| crystal | symmetry | method | energy relative to the fcc structure [meV/atom] |
|---|---|---|---|
| Kr (krypton) | Im-3m, no. 229 | vdW-DF3-opt1 | 6.99 |